First-principles data

Formula	System	Functional	Remark	Al-Cl bond length in the transition state (breaking bond) [Å]	net Bader charge of the adsorbate at the transition state [e]	Change in forward activation energy on including zero-point energy [eV]
dissociation of adsorbed AlCl3 into adsorbed AlCl2 and Cl on CH2CHCH2-precovered Al/Co-terminated CoAl(110) (3.3 CH2CHCH2/nm²)	in-plane cell area 0.91 nm²	rev-vdW-DF2	the barrier may be too high, as the path starts above the reactants' lowest state; the saddle has no imaginary mode on a rigid slab; the layer rearranges into a higher form than its reference, and a lower one may exist	3.24	-0.12	-0.01